Computed values

* FeMo2O8Rb (space group P-3m1), -1.5% [1-100] uniaxial strain: LDA average transverse strain 0.486 %
* Cd3ZnSe4 (space group P3m1), +4.5% uniaxial strain along [11-20]: PBEsol average transverse strain -1.628 %
* Au5Sn (space group R32), -4.5% uniaxial strain along [1-100]: PBE average transverse strain 1.920 %
* 1T-CrSe2, +3% [11-20] uniaxial strain: rVV10 average transverse strain -0.884 %